DFT results

| Crystal | Space group | Case | Functional | Remark | Result |
|---|---|---|---|---|---|
| RuAl | P4/mmm, no. 123 | constrained to the RuNi lattice | DFT (PBEsol) | without LO-TO splitting | maximum zone-center phonon frequency (no LO-TO splitting) 407 cm^-1 |
| ScBiO2Se | I4mm | - | DFT (PBEsol) | without LO-TO splitting | maximum zone-center phonon frequency (no LO-TO splitting) 512 cm^-1 |
| Ca3GeAs | Pm-3m, no. 221 | - | MS2 | - | ΔHf -0.49 eV atom⁻¹ |
| PbZnSe2 | R-3m, no. 166 | biaxially strained by -2.4% in the (0001) plane | DFT (PBEsol) | - | V/N 22.4 Å3/atom |